DFT-PBEsol gives the band of the bend of SiH bonded to Ge and two Si (mixed with the motion of the slab's own bonds; the lower in wavenumber of 2 such; one mode per cell) at the reacting site after the step SiH2* → SiH* + H* (bridging neighbouring atoms of two dimers in one row (Si and Ge)) on otherwise clean Si(001)-(2×1) surface (cell area 2.4 nm²) (remark: not checked against measurements; the product may have lower forms; rough, from few k-points) an IR band intensity per simulation cell (sum over both field directions parallel to the surface) of 3.0 km/mol.